We ran DFT-PBEsol on ScIn3GaN5 (R3m) (-2.25% biaxial strain in the (0001) plane, other dimensions held) and found that its lowest optical phonon at the zone centre (negative if imaginary) is 45.73 cm⁻¹.